Calculations on a short-circuited Mo(110)/Hf0.5Zr0.5O2(001)/Mo(110) capacitor with a polar Pca2_1 film (8 cation planes thick, ordered alloy, bcc Mo strained to fit the film, abrupt single-domain model, polarization counted from cubic fluorite, polarized from bottom to top, with one added H atom in the bottom electrode, one per 79 Å², neutral cell) with PBEsol with a finer k-mesh on r²SCAN+rVV10 geometries (remark: not checked against measurements) yield an energy to add one H relative to H2 at 0 K, uncorrected of -0.14 eV.